Computed values

Formula	System	Theory	Remark	Peak total electron-impact ionization cross section [Å²]	Electron energy at the peak of the ionization cross section [eV]
gaseous GaCl(OH2)	name: aquachlorogallium	binary-encounter-Bethe (BEB) theory on Hartree-Fock orbitals with an ωB97M-V threshold	not checked against measurements	8.77	72
gaseous GeMe3(NH2)	name: aminotrimethylgermane	binary-encounter-Bethe (BEB) theory on Hartree-Fock orbitals with an ωB97M-V threshold	not checked against measurements	14.8	72
gaseous B(SiH3)	name: (silyl)boron	binary-encounter-Bethe (BEB) theory on Hartree-Fock orbitals with an ωB97M-V threshold	not checked against measurements; a structure keeps a stray imaginary mode	7.03	57
gaseous InI3	name: indium triiodide	binary-encounter-Bethe (BEB) theory on Hartree-Fock orbitals with an ωB97M-V threshold	not checked against measurements	18.6	57